DFT results

A Pt atom occupying a Si lattice site (Pt$_{\mathrm{Si}}$) in quartz (SiO$_2$) (P3$_2$21) (M$_{tot}$ = 1 μ_B at q = -1, M$_{tot}$ = 0 μ_B at q = -2, metastable state at q = -2) was studied in HSE (remark: the carrier changes its orbital on the way; such barriers missed their lab check, and real ones can be far lower), where its classical capture barrier from the configuration-coordinate curves (electron capture at charge -1) equals 0.37 eV and its Marcus capture barrier (electron capture at charge -1) equals 0.38 eV.
Within DD-r2SCAN, a S atom occupying an O lattice site (S$_{\mathrm{O}}$) in monoclinic HfO$_2$ (P2$_1$/c) (on O bonded to 3 Hf at 2.08 Å on average, magnetization 0 μB per cell at charge +6 and 1 μB per cell at charge +5, not the lowest-energy form at charge +5) (remark: it has rearranged away from the named sites; the same atoms are lower as another defect; one charge is never the lowest (negative U); an unsure charge correction; the carrier changes its orbital on the way; from an extrapolated curve; such barriers missed their lab check, and real ones can be far lower) is found to have a classical capture barrier from the configuration-coordinate curves (electron capture at charge +6) of 0.58 eV.
A Ru atom occupying a Zr lattice site (Ru$_{\mathrm{Zr}}$) in baddeleyite (ZrO$_2$) (M$_{tot}$ = 1 μ_B at q = -3, M$_{tot}$ = 0 μ_B at q = -4, metastable state at q = -4) was studied in HISS (remark: one charge is never the lowest (negative U); it has rearranged away from the named sites; such barriers missed their lab check, and real ones can be far lower), where its classical capture barrier from the configuration-coordinate curves (electron capture at charge -3) equals 0.18 eV and its Marcus capture barrier (electron capture at charge -3) equals 0.17 eV.
An Au atom occupying an In lattice site (Au$_{\mathrm{In}}$) in zinc-blende InP (F$\bar{4}$3m) (M$_{tot}$ = 1 μ_B at q = -1, M$_{tot}$ = 0 μ_B at q = -2) was studied in DD-r2SCAN (remark: from an extrapolated curve; such barriers missed their lab check, and real ones can be far lower), where its classical capture barrier from the configuration-coordinate curves (hole capture at charge -2) equals 1.17 eV.
H in an interstitial position (H$_{\mathrm{i}}$) in zinc-blende SiGe (ordered compound, not a random alloy, M$_{tot}$(q = +1) = 0 μB, M$_{tot}$(q = 0) = 1 μB, q = 0 in a local, not global, energy minimum) was studied in HSE (remark: one charge is never the lowest (negative U); from an extrapolated curve; such barriers missed their lab check, and real ones can be far lower), where its classical capture barrier from the configuration-coordinate curves (electron capture at charge +1) equals 0.27 eV.
A vacancy of O next to interstitial H in β-Ga2O3 (C2/m) (on the O site with 4 Ga neighbours at a mean 2.01 Å, net spin 0 μB at charge +3 and 1 μB at charge +2, in a metastable form at charge +2) was studied in DD-r2SCAN (remark: one charge is never the lowest (negative U); the pair isn't bound at some charges; from an extrapolated curve; such barriers missed their lab check, and real ones can be far lower), where its classical capture barrier from the configuration-coordinate curves (electron capture at charge +3) equals 0.03 eV and its Marcus capture barrier (electron capture at charge +3) equals 0.00 eV.
Pt on Ga's site in CuAu-I ordered InGaAs2 (P-4m2) (net spin 1 μB at charge 0 and 0 μB at charge -1) was studied in r²SCAN (remark: one charge would lose its carrier to a band; such barriers missed their lab check, and real ones can be far lower), where its classical capture barrier from the configuration-coordinate curves (electron capture at charge 0) equals 0.10 eV, its Marcus capture barrier (electron capture at charge 0) equals 0.10 eV and its Marcus capture barrier (hole capture at charge -1) equals 0.15 eV.
H in an interstitial position (H$_{\mathrm{i}}$) in diamond cubic Si (M$_{tot}$ = 0 μ_B at q = +1, M$_{tot}$ = 1 μ_B at q = 0) was studied in r²SCAN (remark: one charge is never the lowest (negative U); from an extrapolated curve; such barriers missed their lab check, and real ones can be far lower), where its classical capture barrier from the configuration-coordinate curves (electron capture at charge +1) equals 0.20 eV.
S on O's site in InGaZnO4 (P2/m) (with its cations ordered, on the O site with 1 Ga + 3 In neighbours at a mean 2.15 Å, net spin 0 μB at charge +6 and 1 μB at charge +5, in a metastable form at charge +6) was studied in DD-r2SCAN (remark: it has rearranged away from the named sites; the same atoms are lower as another defect; one charge is never the lowest (negative U); an unsure charge correction; the carrier changes its orbital on the way; such barriers missed their lab check, and real ones can be far lower), where its classical capture barrier from the configuration-coordinate curves (hole capture at charge +5) equals 0.04 eV.
Within HISS, substitutional Al (Al$_{\mathrm{C}}$) in cubic diamond (C) (M$_{tot}$ = 2 μ_B at q = +1, M$_{tot}$ = 1 μ_B at q = 0) (remark: the carrier changes its orbital on the way; from an extrapolated curve; such barriers missed their lab check, and real ones can be far lower) is found to have a classical capture barrier from the configuration-coordinate curves (hole capture at charge 0) of 0.01 eV.
Interstitial C in β-Si3N4 (P63/m) (net spin 1 μB at charge +1 and 2 μB at charge 0, in a metastable form at charge 0) was studied in HSE (remark: from an extrapolated curve; such barriers missed their lab check, and real ones can be far lower), where its classical capture barrier from the configuration-coordinate curves (electron capture at charge +1) equals 0.01 eV.
Within DD-r2SCAN, a vacancy of O in HfSiO4 (I41/amd) (net spin 1 μB at charge -1 and 0 μB at charge -2) (remark: one charge is never the lowest (negative U); the spin is unsure; a lower electronic state was found; such barriers missed their lab check, and real ones can be far lower) is found to have a classical capture barrier from the configuration-coordinate curves (electron capture at charge -1) of 0.03 eV and a Marcus capture barrier (electron capture at charge -1) of 0.03 eV.